transition-state theory on optB88-vdW//r²SCAN+rVV10 (no better than guessing on published processes) predicts that the initial uptake of tricarbonyl(trimethylenemethane)ruthenium after the inhibitor N,N-dimethylaniline (100 Pa; a full layer wherever it stays) on bare Ru(0001) as against amorphous SiO2 with 4.1 × 10¹⁴ OH/cm² (precursor at 10 Pa) (remark: r2SCAN+rVV10 missed its lab check on sticking probabilities; first steps on ideal surfaces, not a film's selectivity; one patch of a glass that a learned potential made; the limits are for a further step that takes 1 s or no time; the reference surface relaxed to a lower form; the slab has a lower form; this approach missed its lab check on selectivity; uptake on Ru(0001) is rough) has a lower bound on the base-10 logarithm of the uptake rate on Ru(0001) relative to SiO2 at 250 °C of -8.1, a lower bound on the base-10 logarithm of the uptake rate on Ru(0001) relative to SiO2 at 350 °C of -6.7, a log10(uptake rate on Ru(0001) / uptake rate on SiO2) at 250 °C, upper limit of -5.8 and a log10(uptake rate on Ru(0001) / uptake rate on SiO2) at 350 °C, upper limit of -2.8.